formula; space group; system; theory; result
InCs6As3; P21/m; -; r²SCAN+rVV10; "density ρ 4.84 g/cc; formation energy with respect to competing phases -53 meV/atom; cohesive energy (E_coh) 2.26 eV atom⁻¹"
ThCa2Se6; I41/amd; treated as non-magnetic; r²SCAN+rVV10; E_form -1.6 eV atom⁻¹
IrLiGe; Pnma; -; DFT-r2SCAN; magnetic moment 0.0 μB/atom
Na2BaSiO4; P-1; -; DFT-r2SCAN; magnetic moment 0.0 μB/atom
TcRuBr2Cl4; C2/m; -; r²SCAN+rVV10; E_form -0.8 eV atom⁻¹
NbAu3Te4; P-43m; -; r²SCAN+rVV10; density ρ 8.30 g/cc
NiLiRb2F6; C2/m; -; r²SCAN+U; calculated energy band gap 0.3 eV
Au3BaNaSb2; R-3m; -; r²SCAN+rVV10; magnetic moment 0.0 μB/atom
SnAl2ZnN4; I-4; -; a fit to the RPA's screening (on r²SCAN's bands); screening wavenumber 1.39 Å⁻¹
NaCs2Sb7; P1; -; HSEsol; E_form -0.3 eV atom⁻¹
V8Be3MgO24; P1; temperature: 800; PET-MAD corrected by r²SCAN, by classical dynamics; average linear CTE (300–800 K) -5.2 ppm/K
PdCoCs2F6; Fm-3m; -; r²SCAN+U; "site magnetic moment (max.) 2.61 μB; magnetic polarization J 0.07 T; energy by which FM order is favored over the best competing order -123 meV per magnetic atom"